DFT results

In2AlP3 (Cc) by PET-OMAD-S (machine-learned potential) => V/N 24 Å³ per atom